Simulation summary

When the reaction InCp → In* + C5H5* (InCp = (cyclopentadienyl)indium) on a-Al2O3 slab with 7.2 surface OH per nm² (lateral cell area: 1.11 nm²) is calculated with ωB97M-V//r2SCAN+rVV10 (remark: r2SCAN+rVV10 missed its lab check on barriers; a higher saddle may lie on the way; one patch of a glass that a learned potential made; other bonds change too; the slab has a lower form), the transition-state energy referenced to the reactants at infinite separation is -0.08 eV.

We ran RPBE//r2SCAN+rVV10 on the removal of one surface atom as SiCl(g) on Si(100)-(2×1):H,OH (one OH and one H per dimer, every OH on the same side of the row) after substituting Cl for 1.7 OH per nm² (lateral cell area of 1.18 nm²) (remark: not checked against measurements; an upper bound) and found that its removal energy at the easiest site found, with any ligands taken from the surface is 5.19 eV.